DFT results

crystal & symmetry & system & functional & remark & result & experiment \\
\hline
Na$_9$SbP$_2$ & Immm, orthorhombic & - & r²SCAN & doubtful: it includes the strain energy of another functional's geometry & formation energy from the elements -0.46 eV per atom & - \\
LiZnP & - & (110) film, about 14 Å thick, with In for the outermost Li & PW91 & - & electron affinity (EA) 3.09 eV & - \\
β-manganese(IV) oxide & P4$_2$/mnm, tetragonal & neutral O self-interstitial (O$_{\mathrm{i}}$), 24-atom simulation cell, Mn-rich chemical potentials & GGA-PBEsol & - & energy of formation 7.71 eV & - \\
TiSi$_3$O$_8$ & C2/m, monoclinic & - & HSE & - & calculated largest energy gap near the Fermi level 3.563 eV; calculated HOMO-LUMO energy gap ΔE$_{HL}$ 3.563 eV & - \\
B1 zinc(II) oxide(001) slab & - & t$_{film}$ = 8.5 Å & HSE06@PBE & - & calculated E$_g$^dir 3.751 eV & bulk ZnO (P63mc): band gap 3.2 eV (300 K) \\
Ni$_3$Ga intermetallic & Pm$\bar{3}$m, cubic & (111) face, t$_{film}$ = 8.1 Å & GGA-PBE & - & net spin moment 0.21 μ_B/atom & - \\
Si4Ge3Sn & P3m1 & neutral Sn vacancy, 32-atom cell & GFN1-xTB (tight binding) & - & mean density of states in a window of roughly ±0.4 eV centred on E$_F$ 0.271 states/eV per atom & - \\
Ti4Al3Si5 & Cm & - & GGA-PBE & - & mean density of states in a window of roughly ±0.4 eV centred on E$_F$ 0.444 states/eV per atom & - \\